Formula, Space group, Theory, Remark, Total magnetic moment per atom [Bohr magnetons per atom]
monoclinic Sr2Pb4(OH)2S5, C2, vdW-DF3-opt2, -, 0.00
monoclinic Bi23MoAs8Te24, Cm, r²SCAN+rVV10, -, 0.00
monoclinic Cs2Ca2BiSb, P2_1/m, r²SCAN+rVV10, -, 0.00
Sc2HfTaN4, P4/mmm, r²SCAN, -, 0.00
rhombohedral Ca33Mn4GeO38, R3, r²SCAN+U, the magnetic order is undecided, 0.00
orthorhombic Fe3Rh2Ga, Immm, r²SCAN, -, 1.61
monoclinic CsSc25Hf5Se32S16, P2/m, r²SCAN+rVV10, -, 0.00
trigonal ordered TiTe1.5S0.5, P-3m1, r²SCAN+rVV10, -, 0.00
GaCrV3MoO9, P321, HSE, the magnetic order is undecided, 0.00
tetragonal CdGaAlSnAs4, I-4, HSE, -, 0.00
monoclinic La3Mg2Be4P3N12, C2, HSE, -, 0.00
monoclinic EuAg3MgIr3(SO4)8, C2/m, r²SCAN, the magnetic order is undecided, 0.15
RbGa3Te4, Cm, r²SCAN+rVV10, -, 0.00
tetragonal Ra2InSb2F, P-4m2, r²SCAN+rVV10, -, 0.00
monoclinic In8Ga7Al16IrO48, P2, HSE, -, 0.00
Ac4Al3CrO12, P4/mmm, r²SCAN, -, 0.00
monoclinic Fe9O14, P2_1/c, r²SCAN+U, -, 0.00
tetragonal LaAgTe2, P-42_1m, r²SCAN+rVV10, -, 0.00
monoclinic CuTi5Te10, Cm, r²SCAN, the magnetic order is undecided, 0.07
tetragonal BiZr31O64, I-4m2, r²SCAN, -, 0.00
GaO, Pnnm, rev-vdW-DF2, -, 0.00
triclinic Cs8Hf2Zr2Ti11GeO35Te, P1, r²SCAN, -, 0.00
triclinic Sr12BiV7O32, P1, r²SCAN, -, 0.00
hexagonal W26C27, P-6m2, r²SCAN, -, 0.00